First-principles data

Formula & Case & Functional & Remark & log10 of the site-normalized net reaction rate in s⁻¹ at 150 °C, with competing channels neglected & log10 of the site-normalized net reaction rate in s⁻¹ at 250 °C, with competing channels neglected & log10 of the site-normalized net reaction rate in s⁻¹ at 350 °C, with competing channels neglected \\
\hline
amorphous SiO$_{2}$ with 4.1 OH per 100 Å² of surface & reaction O-H* + Ru(EtCp)(dmpd) → O-Ru(EtCp)* + Hdmpd (Ru(EtCp)(dmpd) = (2,4-dimethylpentadienyl)(ethylcyclopentadienyl)ruthenium) at a full inhibitor layer of butylphosphonic acid (bound by BuPO3H2 + OH* → PC4H10O3* + H2O; 3.4 per nm²), less one molecule per cell,, A = 1.45 nm², P = 10 Pa & transition-state theory on ωB97M-V//r2SCAN+rVV10 & not checked against measurements; an unconfirmed saddle; one patch of a glass that a learned potential made; the slab has a lower form; with estimated vibrations & -9.6 & -8.0 & -6.9 \\